Simulation summary

With r2SCAN+rVV10, we obtain for the (0001) surface of AlN, three quarters of its topmost aluminum atoms capped by OH and the remainder by H2O, following adsorption of 4.0 HCl per square nanometer (surface unit cell of 1.00 nm²) (remark: a rebuilt layer, which a real surface needn't reach; from a provisional projection; the polar slab has an unscreened field; the starting surface has a lower form) a H-N ICOHP (avg.), added H attached to 1 N of -9.10 eV and an average H–N ICOBI of added H atoms coordinated to 1 N of 0.81.
Calculations on F- and NH-bearing amorphous Si3N4, restructured, with 5.2 HF/nm² adsorbed (surface unit cell of 1.16 nm²) with r2SCAN+rVV10 (remark: a rebuilt layer, which a real surface needn't reach; from a provisional projection; one patch of a glass that a learned potential made) yield a H-N ICOHP (avg.), added H attached to 1 N of -8.76 eV and an average H–N ICOBI of added H atoms coordinated to 1 N of 0.81.
With r2SCAN+rVV10, we obtain for NH2/H-terminated GaN(10-10) (NH2 on every top Ga, H on every top N) with 4.1 HF nm⁻² adsorbed (surface unit cell of 0.99 nm²) (remark: from a provisional projection) a H-N ICOHP (avg.), added H attached to 1 N of -8.80 eV and an average H–N ICOBI of added H atoms coordinated to 1 N of 0.88.